Simulation summary

rev-vdW-DF2 gives the reaction SiH4* + F* → SiH3* + HF* on Si-terminated tetragonal WSi2(112) precovered with 16.9 F per nm² (1.24 nm² cell) (remark: not checked against measurements; the surface itself rearranges; the layer rearranges into a lower form than its reference; the layer rearranges into a higher form than its reference, and a lower one may exist; the layer has a lower arrangement that the search missed; may include a further rebuilding of the surface) a surface reaction energy ΔE, each adsorbate in its own cell of 1.00 eV.
dielectric-dependent r²SCAN hybrid on r²SCAN geometries predicts that interstitial Be at the core of the 90° Shockley partial dislocation with Sb core atoms in Ga1 Sb1 in F-43m, #216 (Burgers vector 1/6⟨112⟩, line along ⟨110⟩, glide plane (111), core structure: glide set, with the double-period reconstruction, one defect per 17.3 Å of line) (remark: the same calculation in r2SCAN missed its lab check in Si; the core shifts or is rebuilt, so it depends on the defects' spacing; includes the potential of a charged line, which depends on the cell; an electronic state is unsure) has a binding energy to the dislocation (positive = attractive) for a mid-gap Fermi level, charge state -2 at the core and 0 in the bulk of 1.41 eV.
r²SCAN molecular dynamics gives one impact of a neutral 50 eV Ar atom on bare TiN(100) (incident at 30° from the normal, on a line that passes 0.06 Å from N at the top and 1.98 Å from Ti 0.2 Å below the top, slab at 0 K, depths below the host's highest atom, negative above it) (remark: one trajectory, not a mean) a kinetic energy of the impinging particle at a simulation time of 26.3 fs of 24.45 eV, a kinetic energy of the impinging particle at a simulation time of 27.5 fs of 20.86 eV, a kinetic energy of the impinging particle at a simulation time of 62.8 fs of 0.14 eV, a kinetic energy of the impinging particle at a simulation time of 150.7 fs of 3.00 eV, a kinetic energy of the impinging particle at a simulation time of 193.5 fs of 4.95 eV and a kinetic energy of the impinging particle at a simulation time of 219.7 fs of 5.16 eV.
ωB97M-V/SMD//B3LYP-D4 predicts that the second transition structure in the reaction where HF cleaves the Si–N bond of Si(OH)3–NHSiH3 (a molecular model of silicon nitride) in water (4 further explicit waters, etchant at 1 mol/L, associative path; at this point: Si-N breaks) has a Si-N Wiberg bond order (bond to the leaving group) of 0.11, an intrinsic atomic orbital (IAO) charge on the Si center of 1.96 e and a charge of the departing N atom in the intrinsic atomic orbital basis of -1.00 e.
RPBE//r²SCAN+rVV10 predicts that the ligand transfer F* + Sn(acac)2 → acac* + SnF(acac), which hands acac to a top Zn atom (originally bonded to 5 F) on (110)-oriented ZnF2 surface (1.65 nm² cell) (remark: not checked against measurements) has an initial-state adsorption energy E_ads (negative values indicate binding) of -0.04 eV and a reaction energy ΔE = E(separated products) − E(separated reactants) of -0.12 eV.
ωB97M-V//r²SCAN+rVV10 predicts that ZrCl4 on fluorinated wurtzite ZnO(0001) (5.6 bridging F/nm²) (coverage 0.92 per nm², intact) (remark: not checked against measurements; the slab has an unscreened polarization field; at best metastable, as a reacted form is lower in r2SCAN+rVV10; a bond of the surface opens) has a ΔE_ads (negative means binding) of -3.03 eV.
r²SCAN predicts that Br interstitial migration in Al3 Sc1 in Pm-3m, #221 (at rest Br takes a site of Al and pushes that atom out, at the highest saddle for diffusion in three dimensions, Br next to 3 Al and 2 Sc, host Al displaced off the lattice sites) has a closest Br-Al contact of 2.25 Å, a closest Br-Sc contact of 2.51 Å and a distance from Br to the nearest ideal Al lattice site (vacant) of 1.41 Å.
r²SCAN+rVV10 gives the band of the Hf-O stretch of OH bonded to three Hf (one mode per cell) at the reacting site after the step O-H* + HfCl4 → O-HfCl3* + HCl on hydroxylated (001)-oriented monoclinic HfO2 surface with 7.6 × 10¹⁴ bridging OH/cm² (1.1 nm² cell) (remark: the product may have lower forms; less sure, as it couples to atoms that were held) a share of the assigned vibration in the band of 58 %.